Simulation summary

* CrMnSe2 (Imm2, No. 44): LDA magnetic moment per atom 1.9 Bohr magnetons per atom
* BC8 Si, biaxial ε∥ = -1.5%, (001) plane: PBE density 2.585 g/cm^3, mean NN distance 2.340 Å, shortest Si–neighbor distance in the first coordination shell 2.340 Å, distance from Si to its farthest first-shell neighbor 2.381 Å, εzz (z normal to the (001) plane) 0.765 %; vs measured: Si (Si-III (gamma), cubic, Ia-3): density = 2.559 g/cm³ (metastable, after pressure release)
* Ga5AlN6 (P31m), +1% uniaxial strain along [11-20]: LDA me* 0.19 m₀
* GaAlAsSb (Pmm2, No. 25), +1% uniaxial deformation along [100]: PBE V/N 27 Å3/atom
* GaAl2B3N6 (Cm, No. 8): SevenNet-0+D3(BJ) (machine-learned potential) incompressibility 252 GPa
* Ba2ZrTiO6 (Fm-3m, No. 225), at 20 GPa: PBE cell parameter a 7.984 Å, density 6.652 g/cm^3, mean NN distance 2.126 Å, shortest Ti–neighbor distance in the first coordination shell 1.937 Å, distance from Ti to its farthest first-shell neighbor 1.937 Å, relative volume change -9.717 %
* In2Ga6Se5S3 (P3m1), +1.6% uniaxial strain along [11-20]: PBE+D3(BJ) mean lateral strain ε_lat -0.387 %
* CoRh (P-6m2, No. 187): PBE magnetic moment per atom 1.2 Bohr magnetons per atom
* SiGe2C (P3m1, No. 156): r²SCAN+rVV10 density 4.732 g/cm^3, mean NN distance 2.047 Å, cell parameter a 3.086 Å, lattice parameter c 7.885 Å, first-shell ⟨d⟩ at the Si site 1.843 Å
* In2Al5 (R-3m, No. 166), +2.4% uniaxial deformation along [11-20]: PET-OMAD-S (machine-learned potential) V/N 19 Å3/atom
* Ta2WMoP4 (Pmm2, No. 25): r2SCAN cell parameter a 3.273 Å, b-axis lattice constant 6.503 Å, lattice parameter c 5.674 Å, density 10.53 g/cm^3, mean NN distance 2.478 Å
* Mg2STe (P3m1, No. 156): LDA cell parameter a 4.239 Å, lattice parameter c 6.880 Å, density 3.230 g/cm^3, mean NN distance 2.511 Å
* HfGeZr2S8 (P-42m, No. 111): PBE0@PBE computed Eg^dir 2.642 eV
* MgZn5S6 (Cm), at 2 GPa: PBE harmonic mean of the directional hole effective masses 0.504 m₀
* InGaZnO4 (R3m, No. 160): PBE V/N 12 Å3/atom
* RuMoN2 (R-3m): PET-OMat-S (machine-learned potential) wavenumber of the lowest-lying optical phonon at the Brillouin zone centre (negative if imaginary) -319.2 cm⁻¹